vdW-DF-C09 predicts that HfTi$_3$CN$_3$ (space group Amm2, no. 38) ((100) biaxial strain, ε = +0.75%) has a density of electronic states g(E) within roughly 0.2 eV on either side of the Fermi level of 0.361 states/eV per atom, a strain energy E$_s$ of 2.052 meV per atom and an average in-plane stress (tensile positive) of 4.203 GPa.